Calculated properties

Formula & System & Theory & Remark & Co-adsorption energy of both molecules before reaction (negative if bound) [eV] & Reaction energy (from the separated reactants to the separated products) [eV] & Reaction energy (from the separated reactants to the separated products, at the best site found) [eV] & Reaction energy (from the separated reactants to the adsorbed products, before desorption) [eV] \\
\hline
(10-10) α-quartz SiO$_{2}$ bearing 7.6 vicinal OH groups per nm² & etch step (*O)3Si(OH) + H2O(g) + H2O(g) → (*O)2Si(OH)2 + *OH + H2O(g) (H2O breaking the Si-O back bond, with a second H2O as the proton's relay), 1.31 nm² cell & rev-vdW-DF2//r2SCAN+rVV10 & not checked against measurements & -1.21 & 1.78 & -0.05 & 1.01 \\